We ran DFT-HSE06 on Hᵢ-Ba_Hf in monoclinic hafnia in P2₁/c (charge 0, spin 1/2, about C1 symmetry, nucleus: H with 1 O at 0.97 Å, 1 Hf at 2.37 Å and 1 Ba at 2.95 Å, part of the defect, 5.6 Å from the atom with the most spin) (remark: this charge is never the stable one) and found that its isotropic ¹H hyperfine coupling a is 0.01 MHz, its axial ¹H hyperfine coupling b (A∥ = a + 2b) is 0.72 MHz and its net spin on the atom (in its Voronoi cell) is 0.000 electrons.